First-principles data

Formula  Space group  Case  Theory  Theoretical band gap [eV]  expt.
rocksalt lead selenide  Fm-3m, #225  under biaxial strain of -2% in the (001) plane  PBE+rVV10L  0.19  unstrained PbSe (rocksalt, Fm-3m): band gap = 0.26 eV (direct)
orthorhombic TaVO5  Pmm2, #25  strained +4.5% in shear between [010] and [001]  LDA  0.81  -